Calculated properties

Calculations on CuMn2F6 (C2) with DFT (r2SCAN) yield a formation energy per atom of -2.51 eV per atom.

With DFT (r2SCAN), we obtain for Lu6Ni2Pd (Immm) a formation energy per atom of -0.42 eV per atom.

With PBE+U, we obtain for Cs2MnPdCl6 (I4/mmm) a highest magnetic moment on any atom of 4.34 Bohr magnetons, a magnetization of 0.00 T and a FM stabilisation energy against the most favourable competing order of -9 meV per magnetic atom.

With r2SCAN+D4, we obtain for TaN2H (Pnma) a volumetric mass density of 10.23 g/cm^3 and an E_hull (compound itself excluded from the hull) of 91 meV per atom.

Calculations on BaPdSi2O6 (I4/mmm) with r2SCAN+rVV10 yield a net magnetization of 0.00 μ_B/atom.

Calculations on PrAcI6 (P-6) with PBEsol, fully quasi-harmonic yield a fully quasi-harmonic average linear thermal expansivity at 300 K using the PBEsol functional of 25.1 10⁻⁶/K.

Calculations on Y2WMoN6 (Pc) with DFT (r2SCAN) yield a formation energy per atom of -1.13 eV per atom.

With r2SCAN+rVV10, we obtain for TaOBr3 (P42/mnm) a volumetric mass density of 5.63 g/cm^3, an E_hull (compound itself excluded from the hull) of -8 meV per atom and a cohesive energy of 4.78 eV per atom.